[r²SCAN+rVV10 with HSE06 band edges] trigonal PtSe2 (0001)/orthorhombic Cu2CdGeS4 (010) interface (remark: this method failed a lab check: a barrier's change between two metals on one substrate): Schottky barrier to the conduction band = 0.934 eV, Schottky barrier to the valence band = 0.763 eV